Computed values

olivine-type Mg2GeS4, p-type carriers
functional: HSE06 with spin–orbit coupling
thermopower S with 1e+18 carriers/cm³ at 900 K: 777 μV/K
thermopower S with 1e+19 carriers/cm³ at 900 K: 578 μV/K
thermopower S with 1e+20 carriers/cm³ at 900 K: 381 μV/K
thermopower S with 1e+21 carriers/cm³ at 900 K: 192 μV/K